First-principles data

Formula, Space group, System, Theory, Remark, log10 of the vacancy-to-host-atom ratio at which half of the chlorine is trapped at 100 °C, log10 of the vacancy-to-host-atom ratio at which half of the chlorine is trapped at 400 °C, log10 of the vacancy-to-host-atom ratio at which half of the chlorine is trapped at 800 °C
Hf, P63/mmc, Cl at a vacancy trap site, r²SCAN+rVV10 on rescaled r²SCAN geometries, not checked against measurements, -16.7, -9.8, -6.6